Within DFT (r2SCAN), Hg substituting for In (site 2 of 2) in CsYIn2Cl6 (R3) (1 in 6) (remark: doubtful: it includes the strain energy of another functional's geometry) is found to have a substitutional energy of 1.55 eV.